Simulation summary

Within MS0, WMo<sub>2</sub>Se<sub>3</sub>Te<sub>3</sub> (No. 8) is found to have a directionally averaged hole effective mass (harmonic mean) of 1.254 m₀.